When MgSc2Pd3 (space group P4/mmm) is calculated with HSE, the density of states within about 0.4 eV of the Fermi level is 0.452 states/eV per atom.
When a lead-for-gallium substitution (4-fold site) in Y2Pt4Ga3Si (space group C222) (1 in 9) is calculated with rMS-RPBEl (remark: doubtful: it includes the strain energy of another functional's geometry), the substitution energy is 2.4 eV.
We ran GGA-PBEsol on Rh3Sn (space group Fmmm) (remark: doubtful: it relaxed to a cell whose proportions differ from the given one's by over 8%) and found that its bulk modulus is 233 GPa.
When a neutral As interstitial in In2GaAs3 (space group P21) (24-atom cell, from the pure elements) is calculated with mBEEF (remark: doubtful: it includes the strain energy of another functional's geometry), the formation energy is 2.5 eV.
We ran LAK on a neutral argon interstitial in Ba5SnS6 (space group C2/m) (36-atom cell, from the pure elements) (remark: doubtful: it includes the strain energy of another functional's geometry) and found that its formation energy is 2.6 eV.
When a strontium-for-barium substitution in tetragonal Ba2CoSi2O7 (25% Sr) is calculated with WC, the calculated gap between filled and empty levels is 0.506 eV.
We ran GGA-PBEsol on a tantalum-for-tin substitution in strontium orthostannate (space group P42/ncm) (1 in 4) (remark: doubtful) and found that its substitution energy is -2.7 eV.
When a tellurium-for-boron substitution in AlB2-type hafnium diboride (1 in 16) is calculated with WC (remark: doubtful: it includes the strain energy of another functional's geometry), the substitution energy is 9.7 eV.